Calculated properties

1. AgPd₂Y₂ in P4/mbm: r²SCAN field gradient Vzz (Y) 4.20 ×10²¹ V/m², field gradient's asymmetry (Y) 0.14, field gradient Vzz (Pd) 8.83 ×10²¹ V/m², field gradient's asymmetry (Pd) 0.49, quadrupole coupling size (Pd) 141 MHz, highest NQR line (Pd) 40.5 MHz